| crystal | system | theory | remark | A_iso(¹H) [MHz] | electron–nuclear dipolar coupling A_dip of ¹H (A∥ = A_iso + 2A_dip) [MHz] | atomic spin population (Voronoi partitioning) [electrons] |
|---|---|---|---|---|---|---|
| hafnon (HfSiO4) | hydrogen-boron pair (H(i)–B(Si)), charge +1, spin 1/2, about C1 symmetry, nucleus: H with 1 O at 0.98 Å and 1 Hf at 2.55 Å, part of the defect, 2.71 Å from the atom with the most spin | DFT-HSE06 | - | 0.22 | 3.19 | -0.001 |
| beta-Ga2O3 | hydrogen-calcium pair (H(i)–Ca(Ga)), charge +1, spin 1/2, on the Ga site with 6 O at a mean 2.00 Å, about C1 symmetry, nucleus: H with 1 O at 1.00 Å, part of the defect, 4.24 Å from the atom with the most spin | DFT-HSE06 | - | 0.00 | 0.88 | 0.000 |
| ferroelectric orthorhombic HfO2 | hydrogen-silicon pair (H(i)–Si(Hf)), charge 0, spin 1/2, about C1 symmetry, nucleus: H with 1 O at 1.00 Å and 1 Hf at 2.57 Å, part of the defect, 1.88 Å from the atom with the most spin | DD-PBE0 on HSE06 geometries | this charge is never the stable one; the electron may be partly the host's own | -2.35 | 35.7 | 0.220 |
| diamond cubic Si | hydrogen-sulfur pair (H(i)–S(Si)), charge 0, spin 1/2, about C3v symmetry, nucleus: H with 1 Si at 1.52 Å, part of the defect, 5.9 Å from the atom with the most spin | DD-PBE0 on HSE06 geometries | the cell is far too small for this state | 6.67 | 0.10 | 0.004 |
| cubic Y2O3 | hydrogen-nitrogen pair (H(i)–N(O)), charge +1, spin 1/2, about C1 symmetry, nucleus: H with 1 N at 1.04 Å and 3 Y at 2.43 to 2.66 Å, part of the defect, 1.04 Å from the atom with the most spin | DD-PBE0 on HSE06 geometries | this charge is never the stable one | -46.2 | 25.0 | 0.047 |
| bixbyite In2O3 | hydrogen-fluorine pair (H(i)–F(i)), charge +1, spin 1/2, about C1 symmetry, nucleus: H with 1 O at 0.98 Å, part of the defect, 7.64 Å from the atom with the most spin | PBEsol on HSE06 geometries | the defect's images may have set the spin's place | -0.03 | 0.39 | 0.000 |